Simulation summary

DFT-r2SCAN run on CdTe [F-43m], in shear on (111) along [11-2], other stresses relaxed finished: ε⊥ (normal to the slip plane) at shear strain γ = 56% = -5.1 %
DFT-r2SCAN run on Si [Fd-3m], in biaxial tension in (111), equal strains in the plane, free along its normal finished: out-of-plane strain at 12% biaxial strain = -3.5 %, out-of-plane strain at 14% biaxial strain = -3.9 %, out-of-plane strain at 16% biaxial strain = -4.5 %, out-of-plane strain at 18% biaxial strain = -4.8 %, out-of-plane strain at 20% biaxial strain = -5.2 %, out-of-plane strain at 22% biaxial strain = -5.7 %
DFT-r2SCAN run on aluminum nitride [P6₃mc, No. 186], ordered alloy formed by replacing 1 out of every 8 N atoms with Si, wurtzite-type, uncharged Al₈N₇Si cell in space group P3m1, under pure shear stress along [1̄21̄0] on (101̄0), remaining stresses relaxed finished: ε⊥ (normal to the slip plane) at shear strain γ = 1.4% = 0.0 %, ε⊥ (normal to the slip plane) at shear strain γ = 3.5% = -0.2 %, ε⊥ (normal to the slip plane) at shear strain γ = 7% = -0.2 %, ε⊥ (normal to the slip plane) at shear strain γ = 10.5% = 0.0 %, ε⊥ (normal to the slip plane) at shear strain γ = 14% = 0.4 %, ε⊥ (normal to the slip plane) at shear strain γ = 17.5% = 0.9 %
DFT-r2SCAN run on niobium [Im3̄m, No. 229], sheared along [111̄] on (123), cell otherwise free to relax finished: ε⊥ (normal to the slip plane) at shear strain γ = 1.4% = 0.5 %
DFT-r2SCAN run on scandium trialuminide [Pm3̄m, No. 221], L12 structure, in shear on (111) along [11-2], other stresses relaxed finished: ε⊥ (normal to the slip plane) at shear strain γ = 21% = 3.7 %, ε⊥ (normal to the slip plane) at shear strain γ = 22.8% = 4.1 %, ε⊥ (normal to the slip plane) at shear strain γ = 24.5% = 4.4 %
DFT-r2SCAN run on carbon [Fd3̄m, No. 227], under equibiaxial tensile strain in the (100) plane, relaxed along the normal finished: out-of-plane strain at 0.8% biaxial strain = -0.2 %, out-of-plane strain at 2% biaxial strain = -0.4 %, out-of-plane strain at 4% biaxial strain = -0.8 %, out-of-plane strain at 6% biaxial strain = -1.2 %, out-of-plane strain at 8% biaxial strain = -1.6 %, out-of-plane strain at 10% biaxial strain = -2.0 %
DFT-r2SCAN run on rhodium [Fm3̄m, No. 225], sheared along [1̄1̄2] on (111), cell otherwise free to relax finished: ε⊥ (normal to the slip plane) at shear strain γ = 21% = 3.9 %, ε⊥ (normal to the slip plane) at shear strain γ = 24.5% = 5.2 %
DFT-r2SCAN run on gallium oxide [C2/m, No. 12], β-Ga2O3 structure, b < c < a, β = 104°, (100)[001̄] shear, other stress components relaxed finished: ε⊥ (normal to the slip plane) at shear strain γ = 1.4% = 0.0 %, ε⊥ (normal to the slip plane) at shear strain γ = 3.5% = -0.1 %, ε⊥ (normal to the slip plane) at shear strain γ = 7% = -0.3 %, ε⊥ (normal to the slip plane) at shear strain γ = 10.5% = -0.2 %, ε⊥ (normal to the slip plane) at shear strain γ = 14% = 0.2 %, ε⊥ (normal to the slip plane) at shear strain γ = 17.5% = 0.9 %
DFT-r2SCAN run on tantalum trialuminide [I4/mmm, No. 139], D022 structure, in shear on (010) along [100], other stresses relaxed finished: ε⊥ (normal to the slip plane) at shear strain γ = 1.4% = 0.0 %, ε⊥ (normal to the slip plane) at shear strain γ = 3.5% = 0.2 %, ε⊥ (normal to the slip plane) at shear strain γ = 7% = 0.7 %, ε⊥ (normal to the slip plane) at shear strain γ = 10.5% = 1.5 %, ε⊥ (normal to the slip plane) at shear strain γ = 14% = 2.5 %, ε⊥ (normal to the slip plane) at shear strain γ = 17.5% = 3.9 %
DFT-r2SCAN run on SiO2 [P3121], α-quartz structure, in biaxial tension in (11-20), equal strains in the plane, free along its normal (remark: past the first instability in r2SCAN) finished: out-of-plane strain at 26% biaxial strain = -19.9 %, out-of-plane strain at 26.5% biaxial strain = -20.2 %
DFT-r2SCAN run on TaN [P-6m2], WC-type structure, in shear on (11-22) along [-1-123], other stresses relaxed finished: ε⊥ (normal to the slip plane) at shear strain γ = 1.4% = -0.1 %, ε⊥ (normal to the slip plane) at shear strain γ = 3.5% = -0.1 %, ε⊥ (normal to the slip plane) at shear strain γ = 7% = -0.1 %, ε⊥ (normal to the slip plane) at shear strain γ = 10.5% = 0.1 %, ε⊥ (normal to the slip plane) at shear strain γ = 14% = 0.6 %, ε⊥ (normal to the slip plane) at shear strain γ = 17.5% = 1.3 %
DFT-r2SCAN run on lanthanum oxide [P3̄m1, No. 164], A-type structure, in shear on (0001) along [-12-10], other stresses relaxed (remark: the indices depend on the axes' setting, which may be turned 180° about c from the usual one) finished: ε⊥ (normal to the slip plane) at shear strain γ = 1.4% = 0.0 %, ε⊥ (normal to the slip plane) at shear strain γ = 3.5% = 0.2 %, ε⊥ (normal to the slip plane) at shear strain γ = 7% = 0.8 %, ε⊥ (normal to the slip plane) at shear strain γ = 10.5% = 1.8 %, ε⊥ (normal to the slip plane) at shear strain γ = 14% = 3.0 %, ε⊥ (normal to the slip plane) at shear strain γ = 17.5% = 4.4 %